Calculated properties

| Compound | Symmetry | Method | ρ [g/cc] | Average nearest-neighbor distance [Å] | Lattice constant a [Å] | b-axis length [Å] | Unit cell dimension c [Å] |
|---|---|---|---|---|---|---|---|
| Fe3Cu | Cmcm, no. 63 | PBEsol | 8.536 | 2.428 | 5.490 | 8.117 | 4.035 |